First-principles data

a learned potential, on slabs that it relaxed and DFT didn't gives cubic LaAl3C3 (space group Pm-3n) an area-weighted surface energy of the Wulff shape (MLIP-relaxed slabs, no DFT relaxation) of 1.23 J m⁻², a relative area of the predominant {hkl} family on the equilibrium crystal shape (ECS), from MLIP-optimized slabs without DFT reoptimization of 85 %, a flatness of the equilibrium crystal shape from slabs relaxed with a machine-learning potential rather than DFT of 1, an elongation of the Wulff polyhedron based on surface slabs relaxed by a machine-learned force field instead of DFT of 1 and a Wulff shape sphericity (MLIP-relaxed slabs, no DFT relaxation) of 0.95.

a learned potential, on slabs that it relaxed and DFT didn't gives orthorhombic EuScF5 (space group Immm) an area-weighted surface energy of the Wulff shape (MLIP-relaxed slabs, no DFT relaxation) of 0.54 J m⁻², a relative area of the predominant {hkl} family on the equilibrium crystal shape (ECS), from MLIP-optimized slabs without DFT reoptimization of 45 %, a flatness of the equilibrium crystal shape from slabs relaxed with a machine-learning potential rather than DFT of 1.11, an elongation of the Wulff polyhedron based on surface slabs relaxed by a machine-learned force field instead of DFT of 1.17 and a Wulff shape sphericity (MLIP-relaxed slabs, no DFT relaxation) of 0.90.

a learned potential, on slabs that it relaxed and DFT didn't gives tetragonal LaMnSi (space group P4/nmm) an area-weighted surface energy of the Wulff shape (MLIP-relaxed slabs, no DFT relaxation) of 1.08 J m⁻², a relative area of the predominant {hkl} family on the equilibrium crystal shape (ECS), from MLIP-optimized slabs without DFT reoptimization of 38 %, a flatness of the equilibrium crystal shape from slabs relaxed with a machine-learning potential rather than DFT of 1.63, an elongation of the Wulff polyhedron based on surface slabs relaxed by a machine-learned force field instead of DFT of 1 and a Wulff shape sphericity (MLIP-relaxed slabs, no DFT relaxation) of 0.88.

a learned potential, on slabs that it relaxed and DFT didn't gives La3Ni4I (space group P-6m2) an area-weighted surface energy of the Wulff shape (MLIP-relaxed slabs, no DFT relaxation) of 0.86 J m⁻², a relative area of the predominant {hkl} family on the equilibrium crystal shape (ECS), from MLIP-optimized slabs without DFT reoptimization of 44 %, a flatness of the equilibrium crystal shape from slabs relaxed with a machine-learning potential rather than DFT of 2.14, an elongation of the Wulff polyhedron based on surface slabs relaxed by a machine-learned force field instead of DFT of 1 and a Wulff shape sphericity (MLIP-relaxed slabs, no DFT relaxation) of 0.86.

a learned potential, on slabs that it relaxed and DFT didn't gives RhSn2 (space group Cmce) an area-weighted surface energy of the Wulff shape (MLIP-relaxed slabs, no DFT relaxation) of 1.26 J m⁻², a relative area of the predominant {hkl} family on the equilibrium crystal shape (ECS), from MLIP-optimized slabs without DFT reoptimization of 29 %, a flatness of the equilibrium crystal shape from slabs relaxed with a machine-learning potential rather than DFT of 1.01, an elongation of the Wulff polyhedron based on surface slabs relaxed by a machine-learned force field instead of DFT of 1.04 and a Wulff shape sphericity (MLIP-relaxed slabs, no DFT relaxation) of 0.96.

a learned potential, on slabs that it relaxed and DFT didn't predicts that hexagonal TmAlO3 (space group P63/mmc) has an area-weighted surface energy of the Wulff shape (MLIP-relaxed slabs, no DFT relaxation) of 1.28 J m⁻², a relative area of the predominant {hkl} family on the equilibrium crystal shape (ECS), from MLIP-optimized slabs without DFT reoptimization of 62 %, a flatness of the equilibrium crystal shape from slabs relaxed with a machine-learning potential rather than DFT of 1, an elongation of the Wulff polyhedron based on surface slabs relaxed by a machine-learned force field instead of DFT of 1.89 and a Wulff shape sphericity (MLIP-relaxed slabs, no DFT relaxation) of 0.88.

a learned potential, on slabs that it relaxed and DFT didn't gives PbPtS2 (space group P4bm) an area-weighted surface energy of the Wulff shape (MLIP-relaxed slabs, no DFT relaxation) of 0.59 J m⁻², a relative area of the predominant {hkl} family on the equilibrium crystal shape (ECS), from MLIP-optimized slabs without DFT reoptimization of 66 %, a flatness of the equilibrium crystal shape from slabs relaxed with a machine-learning potential rather than DFT of 1, an elongation of the Wulff polyhedron based on surface slabs relaxed by a machine-learned force field instead of DFT of 2.56 and a Wulff shape sphericity (MLIP-relaxed slabs, no DFT relaxation) of 0.81.

a learned potential, on slabs that it relaxed and DFT didn't gives tetragonal NdNiSb2 (space group P4/nmm) (face: (0 0 1)) an area-weighted surface energy of the Wulff shape (MLIP-relaxed slabs, no DFT relaxation) of 1.11 J m⁻², a relative area of the predominant {hkl} family on the equilibrium crystal shape (ECS), from MLIP-optimized slabs without DFT reoptimization of 33 %, a flatness of the equilibrium crystal shape from slabs relaxed with a machine-learning potential rather than DFT of 1.09, an elongation of the Wulff polyhedron based on surface slabs relaxed by a machine-learned force field instead of DFT of 1, a Wulff shape sphericity (MLIP-relaxed slabs, no DFT relaxation) of 0.96 and a relative area of the {001} form in the equilibrium morphology (slabs optimised with a machine-learning force field, not by DFT) of 4 %.

a learned potential, on slabs that it relaxed and DFT didn't gives orthorhombic LiNdO2 (space group Pnma) an area-weighted surface energy of the Wulff shape (MLIP-relaxed slabs, no DFT relaxation) of 1.14 J m⁻², a relative area of the predominant {hkl} family on the equilibrium crystal shape (ECS), from MLIP-optimized slabs without DFT reoptimization of 23 %, a flatness of the equilibrium crystal shape from slabs relaxed with a machine-learning potential rather than DFT of 1.12, an elongation of the Wulff polyhedron based on surface slabs relaxed by a machine-learned force field instead of DFT of 1.15 and a Wulff shape sphericity (MLIP-relaxed slabs, no DFT relaxation) of 0.95.

a learned potential, on slabs that it relaxed and DFT didn't predicts that ZrSiSe (space group P4/nmm) (face: (0 0 1)) has an area-weighted surface energy of the Wulff shape (MLIP-relaxed slabs, no DFT relaxation) of 0.90 J m⁻², a relative area of the predominant {hkl} family on the equilibrium crystal shape (ECS), from MLIP-optimized slabs without DFT reoptimization of 60 %, a flatness of the equilibrium crystal shape from slabs relaxed with a machine-learning potential rather than DFT of 3.25, an elongation of the Wulff polyhedron based on surface slabs relaxed by a machine-learned force field instead of DFT of 1, a Wulff shape sphericity (MLIP-relaxed slabs, no DFT relaxation) of 0.74 and a relative area of the {001} form in the equilibrium morphology (slabs optimised with a machine-learning force field, not by DFT) of 60 %.

a learned potential, on slabs that it relaxed and DFT didn't predicts that monazite-type PrPO4 has an area-weighted surface energy of the Wulff shape (MLIP-relaxed slabs, no DFT relaxation) of 0.96 J m⁻², a relative area of the predominant {hkl} family on the equilibrium crystal shape (ECS), from MLIP-optimized slabs without DFT reoptimization of 42 %, a flatness of the equilibrium crystal shape from slabs relaxed with a machine-learning potential rather than DFT of 1.04, an elongation of the Wulff polyhedron based on surface slabs relaxed by a machine-learned force field instead of DFT of 1.87 and a Wulff shape sphericity (MLIP-relaxed slabs, no DFT relaxation) of 0.88.

a learned potential, on slabs that it relaxed and DFT didn't gives tetragonal BiCuOSe (space group P4/nmm) an area-weighted surface energy of the Wulff shape (MLIP-relaxed slabs, no DFT relaxation) of 0.70 J m⁻², a relative area of the predominant {hkl} family on the equilibrium crystal shape (ECS), from MLIP-optimized slabs without DFT reoptimization of 51 %, a flatness of the equilibrium crystal shape from slabs relaxed with a machine-learning potential rather than DFT of 1, an elongation of the Wulff polyhedron based on surface slabs relaxed by a machine-learned force field instead of DFT of 1.01 and a Wulff shape sphericity (MLIP-relaxed slabs, no DFT relaxation) of 0.94.

a learned potential, on slabs that it relaxed and DFT didn't predicts that hexagonal EuF3 (space group P63/m) has an area-weighted surface energy of the Wulff shape (MLIP-relaxed slabs, no DFT relaxation) of 0.58 J m⁻², a relative area of the predominant {hkl} family on the equilibrium crystal shape (ECS), from MLIP-optimized slabs without DFT reoptimization of 55 %, a flatness of the equilibrium crystal shape from slabs relaxed with a machine-learning potential rather than DFT of 1, an elongation of the Wulff polyhedron based on surface slabs relaxed by a machine-learned force field instead of DFT of 1.28 and a Wulff shape sphericity (MLIP-relaxed slabs, no DFT relaxation) of 0.92.

a learned potential, on slabs that it relaxed and DFT didn't gives tetragonal Hf2Si2TeS (space group P4mm) (face: (0 0 1)) an area-weighted surface energy of the Wulff shape (MLIP-relaxed slabs, no DFT relaxation) of 0.69 J m⁻², a relative area of the predominant {hkl} family on the equilibrium crystal shape (ECS), from MLIP-optimized slabs without DFT reoptimization of 69 %, a flatness of the equilibrium crystal shape from slabs relaxed with a machine-learning potential rather than DFT of 4.52, an elongation of the Wulff polyhedron based on surface slabs relaxed by a machine-learned force field instead of DFT of 1, a Wulff shape sphericity (MLIP-relaxed slabs, no DFT relaxation) of 0.65 and a relative area of the {001} form in the equilibrium morphology (slabs optimised with a machine-learning force field, not by DFT) of 69 %.

a learned potential, on slabs that it relaxed and DFT didn't predicts that trigonal BaGa2H2 (space group P-3m1) (face: (0 0 1)) has an area-weighted surface energy of the Wulff shape (MLIP-relaxed slabs, no DFT relaxation) of 0.90 J m⁻², a relative area of the predominant {hkl} family on the equilibrium crystal shape (ECS), from MLIP-optimized slabs without DFT reoptimization of 31 %, a flatness of the equilibrium crystal shape from slabs relaxed with a machine-learning potential rather than DFT of 1.19, an elongation of the Wulff polyhedron based on surface slabs relaxed by a machine-learned force field instead of DFT of 1, a Wulff shape sphericity (MLIP-relaxed slabs, no DFT relaxation) of 0.94 and a relative area of the {001} form in the equilibrium morphology (slabs optimised with a machine-learning force field, not by DFT) of 5 %.

a learned potential, on slabs that it relaxed and DFT didn't gives Tl2PtF6 (space group P-3m1) an area-weighted surface energy of the Wulff shape (MLIP-relaxed slabs, no DFT relaxation) of 0.22 J m⁻², a relative area of the predominant {hkl} family on the equilibrium crystal shape (ECS), from MLIP-optimized slabs without DFT reoptimization of 43 %, a flatness of the equilibrium crystal shape from slabs relaxed with a machine-learning potential rather than DFT of 1.26, an elongation of the Wulff polyhedron based on surface slabs relaxed by a machine-learned force field instead of DFT of 1 and a Wulff shape sphericity (MLIP-relaxed slabs, no DFT relaxation) of 0.90.